First-principles data

When the 2D heterostructure W₀.₇₅Mo₀.₂₅S₂/PtTeS is calculated with r²SCAN+rVV10, the interface binding energy is 16.56 meV/Å², the interlayer distance is 3.316 angstrom and the interface dipole barrier is -0.135 eV.
When a Fe (110) coating on TiO₂ (101) (rutile type) is calculated with r²SCAN+rVV10 with HSE06 band edges, the electron barrier height is 0.60 eV.
When the In₀.₆₂₅Ga₀.₃₇₅As₀.₁₂₅P₀.₈₇₅/In₀.₄₃₇₅Al₀.₁₂₅Ga₀.₄₃₇₅As₀.₅P₀.₅ heterojunction (substrate: GaAs(001)) is calculated with HSE06 + spin-orbit coupling, the conduction band step from In₀.₆₂₅Ga₀.₃₇₅As₀.₁₂₅P₀.₈₇₅ to In₀.₄₃₇₅Al₀.₁₂₅Ga₀.₄₃₇₅As₀.₅P₀.₅ is 0.078 eV, the valence band step from In₀.₄₃₇₅Al₀.₁₂₅Ga₀.₄₃₇₅As₀.₅P₀.₅ to In₀.₆₂₅Ga₀.₃₇₅As₀.₁₂₅P₀.₈₇₅ is -0.109 eV, the calculated band gap of In₀.₆₂₅Ga₀.₃₇₅As₀.₁₂₅P₀.₈₇₅ is 1.579 eV and the calculated band gap of In₀.₄₃₇₅Al₀.₁₂₅Ga₀.₄₃₇₅As₀.₅P₀.₅ is 1.548 eV.
We ran hybrid DFT (HSE06) on a tetragonal AgInS₂ (110)/zinc-blende BeTe (110) heterostructure (remark: not checked against measurements) and found that its valence band step from BeTe to AgInS₂ is -0.98 eV and its conduction band step from BeTe to AgInS₂ is -1.90 eV.
We ran DFT (r2SCAN) on O interstitial at the C49-TiSi₂(010)/Si(001) interface (0.84×10¹⁴ per cm²) (remark: another sort of site lies lower; an idealized interface; this method failed its lab check) and found that its ΔΦBn (doped − undoped) is 0.06 eV.
When tetragonal AlInP₂ (100) [zincblende (110)] on top of orthorhombic CsCuO (110) is calculated with r²SCAN+rVV10, the work of separation is 0.58 J/m^2, the closest atomic contact across the interface is 1.78 angstrom and the potential step due to the interface dipole is 2.69 eV.
We ran r²SCAN+rVV10 on cubic BaZrO₃ (100) on top of tetragonal TeO₂ (101) and found that its work of separation is 1.22 J/m^2, its closest atomic contact across the interface is 2.03 angstrom and its potential step due to the interface dipole is -0.48 eV.
When Er₃Si₅ deposited on diamond (111) is calculated with DFT (r2SCAN), the interfacial energy σ is 2.79 J/m^2.
When cubic Fe (111) on top of rhombohedral TlErS₂ (0001) is calculated with r²SCAN+rVV10 (remark: this method failed a lab check: work of separation), the work of separation is 1.09 J/m^2.
We ran HSE06 + spin-orbit coupling on the In₀.₃₁₂₅Al₀.₅Ga₀.₁₈₇₅As/AlSb₀.₃₁₂₅As₀.₆₈₇₅ heterojunction (substrate: GaP₀.₄₃₇₅Sb₀.₅₆₂₅(001)) and found that its conduction band step from In0.3125Al0.5Ga0.1875As to AlSb0.3125As0.6875 is 0.193 eV, its valence band step from AlSb0.3125As0.6875 to In0.3125Al0.5Ga0.1875As is -0.139 eV, its calculated band gap of In₀.₃₁₂₅Al₀.₅Ga₀.₁₈₇₅As is 1.545 eV and its calculated band gap of AlSb0.3125As0.6875 is 1.599 eV.
When a Cd (0001) coating on zircon-structured HfSiO₄ (101) is calculated with r²SCAN+rVV10 with HSE06 band edges, the electron barrier height is 3.13 eV.
We ran DFT (r2SCAN) on Ni₂Si deposited on Si (110), with interfacial Pd and found that its interfacial energy σ is 0.70 J/m^2.
When WSSe monolayer (Se side down)/ZrSiTe is calculated with r²SCAN+rVV10 with HSE06 band edges (remark: this method failed a lab check: a barrier's change between two contacts, against spectra), the electron barrier height is 1.605 eV and the hole barrier height is 0.325 eV.
When a film of Zr on amorphous HfSiO₄ is calculated with DFT (r2SCAN) (remark: a learned potential made the glass; this method failed a lab check: effective work function on HfO₂), the effective metal work function is 4.000 eV.
We ran r²SCAN+rVV10 on a Pd (111) coating on rock salt-structured LiF (110) (remark: this method failed a lab check: a work of adhesion's change between two substrates) and found that its work of separation is 0.65 J/m^2, its min(W_sep, 2γ_metal) is 0.65 J/m^2 and its equilibrium contact angle is 131 °.
When hexagonal NbN (101̄0) on a cubic MgAl₂O₄ (100) substrate is calculated with r²SCAN+rVV10 with HSE06 band edges (remark: this method failed a lab check: a barrier's change between two metals on one substrate), the electron barrier height is 3.99 eV.